DFT results

At the r²SCAN with semicore states level, an In atom (bonded to 5 O at 2.07 to 2.36 Å) in amorphous In-Ga-Zn oxide (In:Ga:Zn = 10:1:1) (defect-free, quenched sample 3) (remark: such values missed their lab check, which had only other elements; a learned potential made the glass) shows a ¹¹⁵In NMR quadrupolar coupling parameter C_Q of -136 MHz.
According to HSE06 ΔSCF on r²SCAN geometries, C on O's site next to N on O's site in monoclinic HfO2 [P21/c] (charge +1, on the O site with 3 Hf at 2.04 to 2.14 Å, atom: N with 1 C at 1.30 Å and 3 Hf at 2.12 to 2.65 Å, part of the defect) (remark: such values missed their lab check) has a N 1s core-level binding energy shift relative to substitutional N on the O site in charge state -1 of 2.56 eV.
According to r²SCAN with semicore states, a Ga atom (bonded to 4 O at 1.78 to 1.92 Å) in reduced-density amorphous InGaZnO₄ (ρ = 5.24 g cm⁻³) (non-defective cell, melt-quench realization 4) (remark: such values missed their lab check; a learned potential made the glass) has a gallium-71 quadrupolar coupling C_Q of -29.0 MHz.
At the HSE06-D3(BJ)//r²SCAN+rVV10 level, the reaction OH* + PhCOOH → C7H5O2* + H2O (PhCOOH = benzoic acid) on amorphous Al₂O₃ with 7.2 OH/nm² (1.11 nm² surface unit cell) (remark: r2SCAN+rVV10 missed its lab check on barriers; a lower path may exist; an unconfirmed saddle; includes a surface proton's move; one patch of a glass that a learned potential made; the slab has a lower form) shows a transition-state energy relative to the adsorbed state of 0.44 eV.
At the HSE06 (partly with r²SCAN force constants) + T-matrix and Boltzmann transport level, Sc on Si's site in beta-Si3N4 [P63/m] (charge -1, no free-carrier scattering, 1e20 defects/cm³) (remark: the same calculation in r2SCAN missed its lab check on dopants that give free carriers; the defect's scattering is probably a little low; this method makes the pure crystal's conductivity far too high) shows a defect contribution to the mean phonon scattering rate at 2 THz of 1.6 ns⁻¹, a defect contribution to the mean phonon scattering rate at 3 THz of 25 ns⁻¹, a defect contribution to the mean phonon scattering rate at 4 THz of 78 ns⁻¹, a defect contribution to the mean phonon scattering rate at 6 THz of 210 ns⁻¹, a defect contribution to the mean phonon scattering rate at 8 THz of 180 ns⁻¹ and a defect contribution to the mean phonon scattering rate at 12 THz of 130 ns⁻¹.
According to rev-vdW-DF2, the band of the skeletal bend at Mo bonded to three N and O (mixed with the skeletal bend at C bonded to three C and N; the lower in wavenumber of 2 such; 2 modes per cell) at the reacting site after the step O-H* + Mo(NtBu)2(NMe2)2 → O-Mo(NtBu)2(NMe2)* + HNMe2 on α-cristobalite SiO2(101) with 4.9 single silanols per nm² (1.6 nm² cell) (remark: not checked against measurements; the product may have lower forms; less sure, as it couples to atoms that were held) has an infrared band strength per cell for out-of-plane polarisation of 11 km/mol.
According to HSE06-D3(BJ)//r²SCAN+rVV10, the etch step (*Si)(*SiH)2SiH + H2O(g) + H2O(g) → (*Si)(*SiH)2Si(OH) + H2(g) + H2O(g) (H2O replacing H, with a second H2O as the proton's relay) on H/Si(110) at a coverage of one H on every top-layer Si atom (1.25 nm² supercell) (remark: its k-points omit Γ, so the gap may be too wide) has a theoretical pre-reaction bandgap of the thin slab with surface states of 2.51 eV, an energy of the highest occupied state of the initial slab, referenced to vacuum of -5.54 eV, a LUMO level of the slab before the etch step (E_vac = 0) of -3.03 eV, a theoretical energy gap Eg of the thin slab with its surface states at the transition state of 2.43 eV, a theoretical Eg (thin slab with surface states, after the step, any gaseous product desorbed) of 2.50 eV and an E_HOMO of the reacted slab (E_vac = 0, any gas product removed) of -5.61 eV.
According to r²SCAN+rVV10//PBE0-D3(BJ), the gas-phase reaction Ir(MeCp)(cod) → IrH(cod) + cyclo[C(CH2)CHCHCHCH] (cod: 1,5-cyclooctadiene) (remark: the same calculation in ωB97M-V missed its lab check on main-group barriers; the saddle lies below the separated products) has a transition-state enthalpy relative to reactants at 298 K, one step of 295.7 kJ/mol.
At the r²SCAN+rVV10 level, a C atom (bonded to O, and to Ru of the surface) of intact adsorbed CO on O-precovered Ru(0001) (0.25 ML, hcp sites, 2×2) (at a coverage of 0.99/nm²) shows a C–O bond length of 1.15 angstrom, a length of the C-Ru bond to the substrate of 1.89 angstrom and a z − z(top heavy atom of the adsorbate-free surface) of 0.8 angstrom.
At the RPBE + dilute-defect thermodynamics level, the Au vacancy (V_Au) in AuAl₂ [Fm3̄m] (remark: not checked against measurements) shows an effective defect formation energy in the stoichiometric compound at low temperature of 1.87 eV.
At the r²SCAN + Landauer transport level, the (110)//(0001) interphase boundary between BCC W and C40-structured NbSi₂ (written bottom/top, 11:4 surface unit cells matched, mismatch strain up to 2.1%, each crystal twisted by 11° from the previous one (close-packed rows)) (remark: this method missed its lab check on sharp joins of pure metals; an idealized interface) shows a Sharvin-corrected specific resistance of 2.84 fΩ m², a mean reflection coefficient for electrons arriving from the bottom W layer of 74.3 %, a mean electron reflection probability, upper NbSi₂ side of 41.8 % and an area-normalised Landauer conductance, G/A of 0.2042 ×10¹⁵ S/m².
At the ωB97M-V with measured sublimation enthalpies level, the reaction Rh(C2H4)2Cp(g) + 5/2 CH3CH(CH3)OH(g) → Rh(s) + 5/2 CH3C(CH3)O(g) + 9/2 C2H4(g) (remark: this method missed its lab check) shows an enthalpy of reaction at 298 K of 1.20 eV.